Calculated properties

* Zr3V3N4 [R32, No. 155]: SG4 density of states within about 0.2 eV of the Fermi energy 0.588 states/eV per atom
* RuRh3Pt4 [P4/mmm, No. 123], constrained to the RuRh3Al4 lattice: GGA-PBEsol density of states within about 0.2 eV of the Fermi energy 1.297 states/eV per atom
* MgCdZnO3 [Cm, No. 8]: r²SCAN lowest zone-center optical phonon frequency (negative if imaginary) 88.91 1/cm, average κ_L at room temperature 17.30 W/m-K, directionally averaged lattice thermal conductivity at room temperature without isotope scattering 18.08 W/m-K
* InGa2Al3P6 [P-4m2]: GFN1-xTB (tight binding) elastic stiffness constant C44 44.29 GPa, ν_H 0.291, empirical Vickers hardness estimate 5.225 GPa, polycrystalline P-wave velocity 6.041 km/s, polycrystalline shear wave velocity 3.279 km/s, Debye temperature Θ_D from the average sound velocity 386.4 K
* TiPtSi [F-43m, No. 216], biaxial ε_∥ = +1%, (001) plane: r²SCAN lowest zone-center optical phonon frequency (negative if imaginary) 251.4 1/cm, average κ_L at room temperature 26.91 W/m-K, lattice thermal conductivity κ_⊥ (normal to c) at room temperature 26.50 W/m-K, lattice contribution to the c-axis thermal conductivity at room temperature 27.71 W/m-K, directionally averaged lattice thermal conductivity at room temperature without isotope scattering 28.13 W/m-K
* WVS3Te [P3m1, No. 156]: r²SCAN+D3(BJ) unit-cell parameter a 3.278 angstrom, unit cell dimension c 12.48 angstrom, theoretical density 6.555 g/cm^3, mean NN distance 2.443 angstrom
* Pt3Au6ZnHg2 [Cmm2, No. 35], biaxial ε_∥ = -2%, (100) plane: r²SCAN lowest zone-center optical phonon frequency (negative if imaginary) 38.99 1/cm
* half-Heusler CoNbSb, constrained to the CoZnSb lattice: MS2 calculated energy gap 0.0 eV
* CoNi2Cu3Zn3Al3 [Cmm2]: SevenNet-0 (machine-learned potential) atomic volume 13 Å3/atom
* Ni2Al [Cmc21, No. 36], under 5 GPa pressure: r²SCAN density of states within about 0.2 eV of the Fermi energy 0.698 states/eV per atom
* NaBiS2 [R-3m]: GGA-PBEsol atomic volume 23 Å3/atom
* SrAgZnAl2 [Imm2, No. 44]: HSE density of states within about 0.2 eV of the Fermi energy 0.395 states/eV per atom